Computed values

Task: estimate the r2SCAN+rVV10 result for the Ag2MgGeTe4 (110) surface (I-42m) (Te-terminated, with 2 Ag beneath, from the bulk band edges).
Answer: E_vac − E_VBM 5.59 eV

Task: estimate the r2SCAN+rVV10 result for a random alloy of Cd0.875Pd0.125Se (P63mc) (remark: The cell didn't keep the structure that is given, since its atoms moved up to 1.1 Å from their sites and it was strained by 9%, so its values are those of a distorted form).
Answer: E_f -0.60 eV atom⁻¹